NaNiAsO4 (R-3): calculated and measured properties

Lattice constant a: calculated: PBE+U 5.028 Å; r2SCAN meta-GGA 4.942 Å; HSE06 hybrid DFT 4.961 Å | experiment: 4.955 Å
Lattice constant c: calculated: r2SCAN meta-GGA 26.4 Å; HSE06 hybrid DFT 26.45 Å; PBE+U 26.67 Å | experiment: 26.47 Å